Simulation summary

Q: What does DFT-HSE06 give for a Si vacancy near the interface of SiO2 on 4H-SiC(1-100) (5.5 Å into the 4H-SiC from interface 1, at a site bonded to 4 C) (remark: one site in one model; the defect moves or rebonds away from this site; this method missed its lab check)?
A: The effective U for charge state +1 is 0.80 eV, the effective U for charge state 0 is 0.21 eV and the effective U for charge state -1 is 0.24 eV.